Formula; Case; Functional; Remark; E_B(Ir 4f7/2) (E_F = 0, calibrated to one experimental line) [eV]; Ir 4f7/2 BE shift from the substrate signal [eV]
0.25 ML O(fcc)/Ir(111)-(2×2); "surface Ir atom (bonded to H, O and 9 Ir; 1.2 Å below the adsorbate-free surface's top heavy atom; one of 2 alike) beside reacted SiH3(NMe2) (split into C2H7NSi (on Ir and O), H (on Ir) and OH (with O from the slab, with no bond to the surface)), coverage 0.98 per nm²"; PBEsol ΔSCF on r2SCAN+rVV10 geometries; "its lab check passed, but had no case like this; other products may be lower"; 60.68; -0.13